Computed values

disodium pentasulfide (Na₂S₅) (space group Pnma, no. 62); r2SCAN; energy separation between the two highest valence bands 0.04 eV
WEr₂O₆ (space group P2/c, no. 13); r2SCAN; energy separation between the two highest valence bands 0.00 eV
KAlH2 (space group Cmcm); r2SCAN; energy separation between the two highest valence bands 1.72 eV
LaB₃H₁₂ (space group Fm3̄c, no. 226); r2SCAN; energy separation between the two highest valence bands 0.00 eV
Cr₂PmCsO₈ (space group P3̄m1, no. 164); r2SCAN; energy separation between the two highest valence bands 0.03 eV
LiPbBrF2 (space group Cmcm); r2SCAN; energy separation between the two highest valence bands 0.00 eV
Cr₂MgPbO₈ (space group P3̄m1, no. 164); r2SCAN; energy separation between the two highest valence bands 0.12 eV
CdPbRb₂Cl₆ (space group Fm3̄m, no. 225); r2SCAN+rVV10; energy separation between the two highest valence bands 1.21 eV
Au₆RbCs₃S₅ (space group P31m, no. 157); r2SCAN+rVV10; energy separation between the two highest valence bands 0.00 eV
Cs2HgGeTe4 (space group I-42m); r2SCAN+rVV10; energy separation between the two highest valence bands 0.00 eV
C₈H₆Br₄ (space group P1̄, no. 2); r2SCAN+rVV10; energy separation between the two highest valence bands 0.01 eV
LiSiBO₄ (space group I4̄, no. 82); r2SCAN; energy separation between the two highest valence bands 0.00 eV
Ir₂Rb₃H₉ (space group P6₃/mmc, no. 194); r2SCAN; energy separation between the two highest valence bands 0.00 eV
CrMgCa₂N₄ (space group Pmn2₁, no. 31); r2SCAN; energy separation between the two highest valence bands 0.14 eV
FrNaBr2 (space group P4/nmm); r2SCAN+rVV10; energy separation between the two highest valence bands 0.00 eV
CsNpO4 (space group P4/mmm); r2SCAN; energy separation between the two highest valence bands 0.22 eV
CdPmTlCl₆ (space group P3̄1c, no. 163); r2SCAN+rVV10; energy separation between the two highest valence bands 0.33 eV
BiAg₂YSe₄ (space group P2/m, no. 10); r2SCAN; energy separation between the two highest valence bands 0.53 eV
Cu₂Mg₂Sr₃P₄ (space group P3̄m1, no. 164); r2SCAN; energy separation between the two highest valence bands 0.00 eV
C₁₇H₁₀Br₂O₄S (space group P1̄, no. 2); r2SCAN+rVV10; energy separation between the two highest valence bands 0.01 eV
rock-salt lead polonide; r2SCAN+rVV10; energy separation between the two highest valence bands 0.65 eV
AuKH₂F₈ (space group C2/m, no. 12); r2SCAN; energy separation between the two highest valence bands 0.17 eV
GaNa₃Se₃ (space group P2₁/c, no. 14); r2SCAN+rVV10; energy separation between the two highest valence bands 0.00 eV
C14H8S2 (space group P21/c); r2SCAN+rVV10; energy separation between the two highest valence bands 0.00 eV